4-atom Fe cluster on α-SiO2(101) (cristobalite) with a surface F density of 4.9 nm⁻², no reaction with the surface
functional: GGA-PBEsol
remark: the same calculation in r2SCAN+rVV10 missed its lab check; rests on an intact structure that is metastable against reacting with the surface
energy of the heaped or upright form relative to the flat-lying form: -1.65 eV